Calculated properties

Within PBE, SiGe3 (P3m1) (biaxially strained by +3% in the (0001) plane) is found to have a strain energy of 19.79 meV atom⁻¹ and a mean in-plane stress σ_∥ (positive = tensile) of 4.352 GPa.
Within PET-OMat-S (machine-learned potential), Si2CGe (R3m) (uniaxial [0001] strain of +3%) is found to have a strain energy of 6.609 meV atom⁻¹ and a σ_uniaxial (tensile > 0) of 4.401 GPa.
W2MoSi6 (Fmmm) (+0.8% uniaxial strain along [010]) was studied in PBE, where its strain energy equals 1.250 meV atom⁻¹ and its σ_uniaxial (tensile > 0) equals 3.748 GPa.
TiCoCu2 (P4mm) (biaxially strained by +0.5% in the (001) plane) was studied in r2SCAN (remark: doubtful: it includes the strain energy of another functional's geometry), where its strain energy equals -0.719 meV atom⁻¹.
Mg3Ag13 (P4mm) (-3% biaxial strain in (001), no Poisson relaxation) was studied in PET-OMAD-S (machine-learned potential), where its strain energy equals 21.71 meV atom⁻¹ and its mean in-plane stress σ_∥ (positive = tensile) equals -7.517 GPa.
A two-dimensional structure of SnPt2Se6 (+1% in-plane biaxial strain) was studied in PBEsol, where its strain energy equals 2.116 meV atom⁻¹ and its mean normal membrane stress (tension positive) equals 0.859 N/m.
CoCuAl5 (Cm) (biaxially strained by -1% in the (010) plane) was studied in EAM (force field), where its strain energy equals 1.508 meV atom⁻¹ and its mean in-plane stress σ_∥ (positive = tensile) equals -1.599 GPa.
Within LDA, Mo2SeTe3 (P3m1) (uniaxial [0001] strain of -2%) is found to have a strain energy of 2.001 meV atom⁻¹ and a σ_uniaxial (tensile > 0) of -1.288 GPa.
zirconia (Pbcn) (shear strain of +2.25% between the [100] and [001] directions) was studied in MACE-MPA-0 (machine-learned potential), where its strain energy equals 2.086 meV atom⁻¹ and its shear stress component equals 2.240 GPa.
W3Mo2N5 (P-6m2) (uniaxial [11-20] strain of -0.8%) was studied in PET-MAD-S 1.6 (machine-learned potential), where its strain energy equals 0.785 meV atom⁻¹ and its σ_uniaxial (tensile > 0) equals -3.215 GPa.
InTe (P63/mmc) (-2.4% biaxial strain in the (0001) plane) was studied in PBE+D3, where its strain energy equals 8.226 meV atom⁻¹ and its mean in-plane stress σ_∥ (positive = tensile) equals -1.581 GPa.
GeSi3O8 (C2/m) (biaxially strained by +1.5% in the (010) plane) was studied in PET-MAD-S 1.6 (machine-learned potential), where its strain energy equals 5.198 meV atom⁻¹ and its mean in-plane stress σ_∥ (positive = tensile) equals 6.491 GPa.
Within WC, indium antimonide (under uniaxial strain of +2% in the [110] direction, other dimensions fixed) is found to have a strain energy of 2.372 meV atom⁻¹ and a σ_uniaxial (tensile > 0) of 1.459 GPa.
Within PBE, Mn4ZnO8 (C2/m) (+2.4% biaxial strain in (001), no Poisson relaxation) (remark: doubtful) is found to have a strain energy of 11.69 meV atom⁻¹.
Ni3CuAl4 (P4/mmm) (uniaxial [001] strain of -1.5%) was studied in EAM (force field), where its strain energy equals 0.063 meV atom⁻¹ and its σ_uniaxial (tensile > 0) equals -0.179 GPa.
Fe2Co2Pd3Ni (P2/m) (biaxially strained by +0.8% in the (001) plane) was studied in PET-OMat-S (machine-learned potential), where its strain energy equals 1.732 meV atom⁻¹ and its mean in-plane stress σ_∥ (positive = tensile) equals 2.643 GPa.
Within PET-MAD-S 1.6 (machine-learned potential), cubic BaTiO3 (Pm-3m) (+1.12% shear strain between [001] and [110]) is found to have a strain energy of 0.652 meV atom⁻¹ and a shear stress component of 1.436 GPa.
Within PBEsol, PdAu4 (C2/m) (biaxially strained by +3% in the (010) plane) (remark: doubtful) is found to have a strain energy of 11.48 meV atom⁻¹.
GeBi4Te7 (P-3m1) (uniaxial [0001] strain of -1.5%) was studied in rev-vdW-DF2, where its strain energy equals 0.859 meV atom⁻¹ and its σ_uniaxial (tensile > 0) equals -0.453 GPa.
MgPtO2 (R-3m) (+2% uniaxial strain along [11-20]) was studied in SevenNet-0 (machine-learned potential), where its strain energy equals 0.560 meV atom⁻¹ and its σ_uniaxial (tensile > 0) equals 0.700 GPa.
strontium hydride fluoride (F-43m) (biaxially strained by -0.75% in the (001) plane) was studied in PET-OMAD-S+D3(BJ) (machine-learned potential), where its strain energy equals 0.569 meV atom⁻¹ and its mean in-plane stress σ_∥ (positive = tensile) equals -0.782 GPa.
cristobalite-type boron phosphate (I-4) (+2.25% biaxial strain in (001), no Poisson relaxation) was studied in MACE-MPA-0+D3(BJ) (machine-learned potential), where its strain energy equals 3.156 meV atom⁻¹ and its mean in-plane stress σ_∥ (positive = tensile) equals 2.119 GPa.
Within SevenNet-l3i5+D3(BJ) (machine-learned potential), titanium orthosilicate (P2) (uniaxial [010] strain of +0.8%) is found to have a strain energy of 0.117 meV atom⁻¹ and a σ_uniaxial (tensile > 0) of 0.287 GPa.
cadmium sulfide (P63/mmc) (uniaxial [11-20] strain of +1%) was studied in PBEsol, where its strain energy equals 0.316 meV atom⁻¹ and its σ_uniaxial (tensile > 0) equals 0.606 GPa.
Within PBE, Sc5N4P (R-3m) (+3% biaxial strain in the (11-20) plane) (remark: doubtful) is found to have a strain energy of 21.69 meV atom⁻¹.
A two-dimensional structure of W2Se3Te (uniaxially strained in-plane by +2.25%, normal to a shortest lattice vector) was studied in Stillinger-Weber (force field), where its strain energy equals 5.677 meV atom⁻¹ and its in-plane uniaxial stress (+ tensile, − compressive) equals 2.475 N/m.
Pd5InAs (P4/mmm) (+3% biaxial strain in the (001) plane, other dimensions held) was studied in PET-MAD-S 1.6 (machine-learned potential), where its strain energy equals 25.51 meV atom⁻¹ and its mean in-plane stress σ_∥ (positive = tensile) equals 7.758 GPa.
A two-dimensional structure of boron nitride (+2.4% uniaxial strain along the shortest lattice vector, other dimensions fixed) was studied in PBEsol (remark: doubtful: it includes the strain energy of another functional's geometry), where its strain energy equals 17.95 meV atom⁻¹.
Within PBE, a two-dimensional structure of Zn2In2S5 (+1% in-plane biaxial strain) is found to have a strain energy of 1.128 meV atom⁻¹ and a mean normal membrane stress (tension positive) of 1.461 N/m.
Within PBEsol, sinoite (disilicon dinitride oxide) (biaxially strained by -3.6% in the (010) plane) is found to have a strain energy of 30.99 meV atom⁻¹ and a mean in-plane stress σ_∥ (positive = tensile) of -11.26 GPa.
Within Stillinger-Weber (force field), Zn3S2Se (P3m1) (-4.5% biaxial strain in the (0001) plane) is found to have a strain energy of 46.09 meV atom⁻¹ and a mean in-plane stress σ_∥ (positive = tensile) of -9.765 GPa.
Within PBEsol, rutile tin dioxide (under uniaxial strain of +3% in the [001] direction, other dimensions fixed) is found to have a strain energy of 12.36 meV atom⁻¹ and a σ_uniaxial (tensile > 0) of 10.87 GPa.